Calculated properties

## PbSiPAs (space group #160)
r²SCAN results
density of states within about 0.2 eV of the Fermi energy: 0.294 states/eV per atom
avg. Fermi velocity vF: 10.23 10⁵ m/s

## HfZr2NbO8 (hafnium zirconium niobium oxide) (space group #115), +3% strain applied along the [100] axis
MACE-MPA-0 (machine-learned potential) results
V/N: 11.5 Å^3/atom

## TaW2CN2 (space group #156)
LAK results
V/N: 10.8 Å^3/atom

## intermetallic Mn2RuCo (space group #47), at the lattice parameters of Mn2FeCo
LDA results
magnetization M: 0.78 μ_B/atom